[RPBE on rescaled r²SCAN geometries] Ir (Fm-3m), cleavage through a sheet of Ge on Ir sites in the (111) plane, 3.91 Ge per nm² or 1 per 4 primitive cells of the plane, neutral cell, cut between atomic planes 2.22 Å apart (remark: not checked against measurements): rigid ΔW_sep per Ge atom (doped minus pure crystal) = -0.92 eV, σ_max of the rigid traction–separation curve (estimated at the r²SCAN peak position) = 31.7 GPa, relative shift of the maximum traction from the pure-crystal value, estimated at the opening of maximum traction in r2SCAN = -15.1 %